Compound; Space group; Method; States at Fermi level [per eV per atom]
rhombohedral Cs3Sc8Zr4O8N8; R-3m, #166; r2SCAN+rVV10; 0.128
triclinic Pt7AuSb16; P-1, #2; r2SCAN+rVV10; 0.19
tetragonal Y17Zr2N21; P4/mmm, #123; DFT (r2SCAN); 0.14